Simulation summary

PBE predicts that a neutral platinum-site vacancy in a sheet of platinum(IV) sulfide (in the platinum-rich limit, using a cell of 36 atoms) has a defect formation energy of 5.02 eV.
PBE gives a neutral oxygen interstitial in 2H-molybdenum ditelluride (P63/mmc) (in the tellurium-rich limit, using a cell of 24 atoms) (remark: doubtful: it includes the strain energy of another functional's geometry) a defect formation energy of -0.50 eV.
PBEsol predicts that neutral antisite carbon on the nitrogen sublattice in orthorhombic Nb2CN (Pmmn) (32-atom host supercell, chemical potentials taken from the elemental phases) has a defect formation energy of 1.14 eV.
r2SCAN predicts that a neutral selenium-site vacancy (6-fold site) in trigonal Bi2Se (P-3m1) (in the selenium-rich limit, using a cell of 36 atoms) has a defect formation energy of 0.59 eV.
PBEsol predicts that neutral antisite tantalum on the vanadium sublattice (site 1 of 3) in trigonal TaVN2 (P3) (36-atom host supercell, chemical potentials taken from the elemental phases) has a defect formation energy of -0.27 eV.
MACE-MPA-0 (machine-learned potential) predicts that a neutral O interstitial in InAlO3 (R32) (40-atom cell, from the pure elements) has a defect formation energy of 1.72 eV.
PBE gives neutral antisite nitrogen on the carbon sublattice in orthorhombic Nb3CN2 (Amm2) (30-atom host supercell, chemical potentials taken from the elemental phases) a defect formation energy of -1.93 eV.
LAK predicts that neutral antisite tellurium on the tungsten sublattice (next to 6 Te) in monoclinic ordered W0.5Mo0.5S0.75Te1.25 (Pm) (24-atom host supercell, chemical potentials taken from the elemental phases) (remark: doubtful: it includes the strain energy of another functional's geometry) has a defect formation energy of 3.99 eV.
PBEsol gives a neutral Mg vacancy in MgLaGa (P31m) (27-atom cell, from the pure elements) a defect formation energy of 1.54 eV.
PET-OMAD-S+D3(BJ) (machine-learned potential) predicts that neutral antisite selenium on the tungsten sublattice (site 4 of 4) in trigonal ordered WSe1.25Te0.75 (P3m1) (36-atom host supercell, chemical potentials taken from the elemental phases) has a defect formation energy of 3.26 eV.
PBE predicts that neutral antisite germanium on the zirconium sublattice (site 2 of 2) in tetragonal ordered ZrGe0.5Si0.5O4 (I-4) (24-atom host supercell, chemical potentials taken from the elemental phases) has a defect formation energy of 8.30 eV.
rVV10 gives a neutral rhenium-site vacancy in rhombohedral ReAg2Cl6 (R-3) (36-atom host supercell, chemical potentials taken from the elemental phases) (remark: not the ground state) a defect formation energy of 2.04 eV.
MACE-MPA-0 (machine-learned potential) predicts that a neutral nickel-site vacancy (next to 5 Co, 3 Ge, 3 Ni and 2 Si) in monoclinic ordered CoNiSi0.5Ge0.5 (Pm) (24-atom host supercell, chemical potentials taken from the elemental phases) has a defect formation energy of 1.23 eV.
PBE gives a neutral Se-on-Sb antisite (site 1 of 2) in a sheet of GeSb2SeTe3 (28-atom cell, from the pure elements) a defect formation energy of 0.92 eV.
PBE predicts that a neutral B interstitial in FeB-type TiSi (Pnma) (32-atom cell, Ti-rich) has a defect formation energy of 1.40 eV.
rev-vdW-DF2 gives a neutral H interstitial in NiAl (R-3m) (under +1.6% of biaxial strain in the (0001) plane ({111} on the underlying cubic axes), 32-atom cell, Al-rich) (remark: doubtful: it includes the strain energy of another functional's geometry) a defect formation energy of 0.22 eV.